We ran HSE06 on tetragonal Cu₂InGaS₄ [I-42m] and found that its calculated energy band gap is 1.43 eV. We ran r2SCAN on tetragonal VPd₅Zn₄ [P4/mmm] and found that its calculated energy band gap is 0.00 eV. When AgPdSe2 [R-3m] is calculated with r2SCAN, the calculated energy band gap is 0.00 eV. We ran HSE06 on monoclinic CuMnCl₅ [C2/c] and found that its calculated energy band gap is 0.91 eV. We ran HSE06 on rhombohedral KAg₂AlF₆ [R-3] and found that its calculated energy band gap is 4.57 eV. When hexagonal TaCo₃B₂ [P6/mmm] is calculated with r2SCAN, the calculated energy band gap is 0.00 eV. We ran HSE06 on orthorhombic Fe₅Co₆Si [Immm] and found that its calculated energy band gap is 0.00 eV. We ran HSE06 on cubic Rb₂CeUO₆ [Fm-3m] and found that its calculated energy band gap is 3.63 eV. When orthorhombic La₃Ag₂Sn [Cmmm] is calculated with r2SCAN, the calculated energy band gap is 0.00 eV. When Cu2Ti3V(PO4)6 [P1] is calculated with HSE06, the calculated energy band gap is 0.11 eV. When triclinic ZrSeSI₂ [P-1] is calculated with HSE06, the calculated energy band gap is 1.99 eV. When Ca2GaRhO6 [P21/c] is calculated with HSE06, the calculated energy band gap is 0.65 eV. We ran r2SCAN on triclinic K₃NpMo₂O₁₀ [P-1] and found that its calculated energy band gap is 1.92 eV. When La2BiSbTe2 [P-4m2] is calculated with HSE06, the calculated energy band gap is 0.00 eV. When Hf4N3 [R3m] is calculated with HSE06, the calculated energy band gap is 0.00 eV. We ran r2SCAN on monoclinic RhPt₅Zn₆ [P2/m] and found that its calculated energy band gap is 0.00 eV.